Compound; Space group; Case; Theory; Remark; Calculated energy gap [eV]
GaCrB2O6; R-3; ↑↑ spin arrangement; HSE06; -; 5.09
WMn3O6; R-3; under uniaxial strain of -1.5% in the [11-20] direction, other dimensions fixed; PBEsol+DMFT; not the ground state; 2.66
CdLiI3; C2/m; under uniaxial strain of +1.6% in the [100] direction, other dimensions fixed; rev-vdW-DF2; -; 2.33
Rh7Au; Fm-3m; under uniaxial strain of +2.4% in the [110] direction, other dimensions fixed; HSE06; -; 0.00